Hf2NbAl in Cmcm, #63
functional: PET-OMat-S (machine-learned potential)
compression modulus: 117 GPa

Pt3Ni3Ge4 in Cm, #8, under 10 GPa
functional: MS1
density of states within about 0.2 eV of the Fermi energy: 0.401 states/eV per atom